Calculated properties

Compound & Case & Method & Remark & Net spin on the atom (in its Voronoi cell) [electrons] \\
\hline
C-type yttrium(III) oxide & N–vacancy defect pair (N_O–v_Y), charge -1, spin 1/2, on the Y site with 6 O at a mean 2.28 Å, about C1 symmetry, nucleus: Y with 5 O at 2.25 to 2.30 Å and 1 N at 2.41 Å, 2.41 Å from the atom with the most spin & DD-PBE0 on HSE06 geometries & this charge is never the stable one & 0.005 \\